compound & symmetry & case & method & remark & result \\
\hline
orthorhombic AgSbS & No. 62 & - & PBEsol & without LO-TO splitting & highest-frequency Γ mode without LO–TO splitting 339 cm⁻¹ \\
monoclinic Ca4PBr5 & No. 12 & - & PBEsol & - & computed band gap 1.9 eV \\
In3Ga2N5 & Imm2 & neutral In vacancy (site 2 of 2), 30-atom cell & LDA & - & net spin magnetization integrated over the cell 3 μB; largest local magnetic moment (spin contribution) 0.824 μB \\
ScPd7Ge2 & - & thin (100)-oriented layer, approximately 8 Å thick, indexed in the ordered unit cell, with Cu on the outermost Pd sites & PBEsol & doubtful: the cells may differ in a second way, such as a distortion that only some of them made, so their differences needn't come from the stated change & electronic DOS in a window of about ±0.2 eV centered on the Fermi energy 0.436 states/eV per atom \\